Simulation summary

- In3Se2S2 in No. 160: DFT-r2SCAN density of states within about 0.4 eV of the Fermi level 0.322 states/eV per atom
- In2Po5 in No. 12: DFT (LDA) (remark: without LO-TO splitting) highest zone-center phonon 170 cm-1
- SrIn5 in No. 191: r2SCAN+rVV10 (remark: doubtful) density of states within about 0.4 eV of the Fermi level 0.530 states/eV per atom
- Sn3Ge5SeTe7 in No. 1, neutral Te self-interstitial, 32-atom cell, from the pure elements: MACE-MPA-0 (machine-learned potential) formation energy 1.75 eV
- MgNi2Si2 in No. 139, Ge substituting for Si, 1 in 10: DFT (LDA) density of states within about 0.4 eV of the Fermi level 0.480 states/eV per atom
- Pd3AuSn2Sb6 in No. 148: DFT-r2SCAN formation energy -0.24 eV/atom
- TiV2Ir in No. 216, Cr substituting for vanadium (next to 4 Ti and 4 V), 1 in 16: HISS density of states within about 0.4 eV of the Fermi level 0.637 states/eV per atom
- La2FeAlO6 in No. 12: r2SCAN+rVV10 (remark: not the ground state) largest spin moment on one atom 4.043 μB
- Tl2InBiBr6 in R3, neutral H interstitial, 30-atom cell, from the pure elements: DFT-HSE06 (remark: doubtful: it includes the strain energy of another functional's geometry) formation energy 1.41 eV
- YScO2(11-20) surface in No. 166, 10.6 Å film: HSE12s work function 2.35 eV
- In3Al3PAs5 in R3, Sn substituting for Al (site 3 of 3), 1 in 6: DFT-r2SCAN (remark: doubtful) net spin moment of the cell 0.255 μB, largest spin moment on one atom 0.041 μB
- Mo3Rh5 in Amm2, neutral Rh vacancy (site 3 of 3), 32-atom cell, Rh-rich: DFT-HSE06 (remark: doubtful: it includes the strain energy of another functional's geometry) formation energy 3.50 eV
- Rb2BaCd2S4 in No. 12: PET-MAD-S 1.6 (machine-learned potential) shear modulus (Hill average) 9.35 GPa, Young's modulus (Hill average) 23.66 GPa, highest zone-centre vibration of the computed cell 286.2 cm⁻¹, Poisson's ratio (Hill average) 0.265, longitudinal speed of sound in a polycrystal 2.733 km/s, transverse speed of sound in a polycrystal 1.545 km/s
- KAuCl2(100) surface in No. 12, 4.1 Å film: HISS+SOC electron affinity 1.67 eV
- Ba2Ag6In(10-10) surface in No. 164, 10.9 Å film: DFT-r2SCAN surface energy 0.53 J/m2
- BaAuGe in P213, In substituting for Au, 1 in 8: DFT-PBEsol substitution energy 0.85 eV